With DFT (LDA), we obtain for LaCoSn4 (space group Cmcm) (remark: doubtful: it includes the strain energy of another functional's geometry) a formation enthalpy of -0.44 eV per atom.
With MACE-MPA-0 (machine-learned potential), we obtain for Sn3Ag3Cu4 (space group P3m1) a formation enthalpy of 0.11 eV per atom.
With AM05, we obtain for Au2LaSbAs (space group P4/nmm) (remark: doubtful: it includes the strain energy of another functional's geometry) a formation enthalpy of -0.59 eV per atom.
Calculations on copper aluminum selenide (CuAlSe2) (space group R3m) with DFT-HSE06 (remark: doubtful: it includes the strain energy of another functional's geometry) yield a formation enthalpy of -0.71 eV per atom.
Calculations on RuPdEuGe2 (space group I-4m2) with DFT-PBEsol yield a formation enthalpy of -0.70 eV per atom.
Calculations on I-copper tungsten sulfide with r2SCAN-L (remark: doubtful: it includes the strain energy of another functional's geometry) yield a formation enthalpy of -0.55 eV per atom.
Calculations on Si4H11NO2Te (space group Pmn21) with r2SCAN+D3(BJ) yield a formation enthalpy of -0.06 eV per atom.
With SevenNet-0 (machine-learned potential), we obtain for Rh5Pt (space group Cmmm) a formation enthalpy of -0.01 eV per atom.
With MACE-MPA-0 (machine-learned potential), we obtain for Cr2ScSi2 (space group I4/mmm) (remark: not the ground state) a formation enthalpy of -0.42 eV per atom.
With DFT-r2SCAN, we obtain for In2GaAlO4 (space group I-4) a formation enthalpy of -1.86 eV per atom.
With DFT-r2SCAN, we obtain for AlIn3P2As2 (space group P3m1) a formation enthalpy of -0.42 eV per atom.
Calculations on Ti2Zr2Ge3 (space group C2/m) with PET-OMat-S (machine-learned potential) yield a formation enthalpy of -0.36 eV per atom.
Calculations on PdCo2Fe4Mn (space group I4/mmm) with DFT-HSE06 (remark: doubtful: it includes the strain energy of another functional's geometry) yield a formation enthalpy of -0.11 eV per atom.
With DFT-PBEsol, we obtain for AgCuGeS3 (space group Cm) a formation enthalpy of -0.29 eV per atom.
With DFT-r2SCAN, we obtain for Ni3Co3FeMn (space group Amm2) (remark: doubtful: it includes the strain energy of another functional's geometry) a formation enthalpy of -0.07 eV per atom.
With DFT (LDA), we obtain for GaSc3In2N6 (space group Pm) (remark: doubtful: it includes the strain energy of another functional's geometry) a formation enthalpy of -1.15 eV per atom.
With vdW-DF2, we obtain for NaAg2LaP2 (space group P-3m1) a formation enthalpy of -0.67 eV per atom.
With DFT-PBEsol, we obtain for Mg6STeSe4 (space group C2/m) a formation enthalpy of -1.20 eV per atom.
With r2SCAN+D3(BJ), we obtain for bismuth orthogermanate (Bi4Ge3O12) (space group I4/mmm) a formation enthalpy of -1.57 eV per atom.
With DFT-r2SCAN, we obtain for AlNi2In (space group P4/mmm) a formation enthalpy of -0.38 eV per atom.
With DFT-HSE06, we obtain for NbCoBa2O6 (space group Fm-3m) a formation enthalpy of -2.61 eV per atom.
Calculations on Sn4Ti6Zr (space group R-3m) with DFT (LDA) (remark: doubtful: it includes the strain energy of another functional's geometry) yield a formation enthalpy of -0.46 eV per atom.
With DFT-PBEsol, we obtain for CsNaHgBi (space group R3m) a formation enthalpy of -0.25 eV per atom.
Calculations on Pb3Sn2S2Te3 (space group R3m) with DFT-r2SCAN yield a formation enthalpy of -0.45 eV per atom.